DFT results

compound, symmetry, system, method, remark, result
trigonal lanthanum yttrium oxide (LaYO₃), #156, +1.2% isotropic strain within the (0001) plane, PET-OMat-S (machine-learned potential), -, strain-induced change in total energy 3.261 meV/atom; mean biaxial stress (tension positive) 2.766 GPa
zincblende tin carbide, #216, -, r2SCAN+rVV10, without LO-TO splitting, top zone-centre optical mode 565 1/cm